| compound | functional | remark | result |
|---|---|---|---|
| Fe60Co28B6Zr6 glass | DFT-r2SCAN | a learned potential made the glass | specific mass 7.79 g/cm^3 |
| Sb56Te44 glass | r²SCAN+rVV10 | a learned potential made the glass | specific mass 5.98 g/cm^3 |
| amorphous Hf48Zr29La23 oxide | r²SCAN+rVV10 | a learned potential made the glass | gravimetric density 7.464 g/cm^3; E 125.867 GPa; average cation CN 6.505; average bond length 2.208 angstrom; formation energy -3.731 eV atom⁻¹ |
| Ge32Sb27Te24Se17 glass | r²SCAN+rVV10 | a learned potential made the glass | gravimetric density 5.492 g/cm^3; E 29.763 GPa; average atomic coordination 2.997; average bond length 2.675 angstrom; formation energy 0.013 eV atom⁻¹ |
| amorphous Ta64Si18Hf12Ti6 oxide | r²SCAN+rVV10 | a learned potential made the glass | gravimetric density 6.438 g/cm^3; E 87.859 GPa; average cation CN 5.353; average bond length 1.925 angstrom; formation energy -3.087 eV atom⁻¹ |
| amorphous Ge25Si8Se53Te14 | r²SCAN+rVV10 | a learned potential made the glass | specific mass 4.29 g/cm^3 |
| amorphous Ta76Ba24 oxide | r²SCAN+rVV10 | a learned potential made the glass | gravimetric density 7.113 g/cm^3; E 65.299 GPa; average cation CN 6.232; average bond length 2.235 angstrom; formation energy -3.147 eV atom⁻¹ |
| Nb2O5/Al2O3-doped TiO2 glass (10.7 mol% Nb2O5 and 8.3 mol% Al2O3) | r²SCAN+rVV10 | a learned potential made the glass | specific mass 4.05 g/cm^3 |
| Se33Ga30Ge25Te12 glass | r²SCAN+rVV10 | a learned potential made the glass | specific mass 5.07 g/cm^3 |
| Fe70Ta18P12 glass | DFT-r2SCAN | a learned potential made the glass | gravimetric density 9.720 g/cm^3; average atomic coordination 12.495; average bond length 2.643 angstrom; formation energy -0.048 eV atom⁻¹ |
| amorphous Hf77Si15Zr8 oxynitride with 42% N | r²SCAN+rVV10 | a learned potential made the glass | specific mass 8.63 g/cm^3 |
| La2O3-TiO2-Y2O3 glass (39.3 mol% La2O3 and 8.9 mol% Y2O3, balance TiO2) | r²SCAN+rVV10 | a learned potential made the glass | gravimetric density 5.421 g/cm^3; E 92.523 GPa; average cation CN 6.351; average bond length 2.304 angstrom; formation energy -3.650 eV atom⁻¹ |
| La2O3-ZrO2-Ta2O5-Al2O3 glass (23.6 mol% La2O3, 19.7 mol% Ta2O5 and 14.2 mol% Al2O3, balance ZrO2) | r²SCAN+rVV10 | a learned potential made the glass | gravimetric density 6.078 g/cm^3; E 96.117 GPa; average cation CN 6.062; average bond length 2.181 angstrom; formation energy -3.477 eV atom⁻¹ |
| amorphous Zr40La31Hf29 oxynitride with 6% N | r²SCAN+rVV10 | a learned potential made the glass | gravimetric density 6.685 g/cm^3; E 115.753 GPa; average cation CN 6.386; average bond length 2.245 angstrom; formation energy -3.588 eV atom⁻¹ |
| MgO/Al2O3-doped SiO2 glass (9.3 mol% MgO and 3.1 mol% Al2O3) | r²SCAN+rVV10 | a learned potential made the glass | gravimetric density 2.378 g/cm^3; E 74.820 GPa; average cation CN 4.053; average bond length 1.674 angstrom; formation energy -2.964 eV atom⁻¹ |
| Nb2O5-doped HfO2 glass (21.2 mol% Nb2O5) | r²SCAN+rVV10 | a learned potential made the glass | gravimetric density 7.698 g/cm^3; E 130.767 GPa; average cation CN 6.312; average bond length 2.068 angstrom; formation energy -3.402 eV atom⁻¹ |